When intermetallic PtCu6 (R-3, No. 148) is calculated with PET-OMat-S (machine-learned potential), the shear modulus (Hill average) is 48.20 GPa, the Young's modulus (Hill average) is 131.2 GPa, the elastic constant C11 is 240.9 GPa, the elastic constant C12 is 123.4 GPa, the elastic constant C13 is 106.5 GPa and the elastic constant C33 is 256.2 GPa.

We ran LDA on NbMo2Te6 (niobium molybdenum telluride) (P-6m2, No. 187) and found that its density of states within about 0.2 eV of the Fermi level is 0.394 states/eV per atom.

We ran r²SCAN on AuSbSe (C2/m, No. 12) (at 4 GPa) and found that its longest distance from Sb to its first shell of neighbours is 2.863 Å and its change in volume is -7.524 %.

When Cu2ZnGeS3Te (P1, No. 1) (at 2 GPa) is calculated with HSE06, the calculated band gap is 1.09 eV.

We ran PET-OMat-S (machine-learned potential) on Cd2Zn5S5Se2 (R3m) and found that its formation energy is -0.72 eV per atom.

When intermetallic Ag5Al4 (P-1, No. 2) is calculated with SCAN+rVV10 (remark: doubtful: it includes the strain energy of another functional's geometry), the formation energy is -0.10 eV per atom.

When TiNbSb (titanium niobium antimonide) (P4/nmm, No. 129) is calculated with RPA@r²SCAN, the energy relative to the I4mm structure is 18.56 meV/atom.

When CoTeO (P4/nmm, No. 129) is calculated with LDA (remark: doubtful: it includes the strain energy of another functional's geometry), the formation energy is -0.54 eV per atom.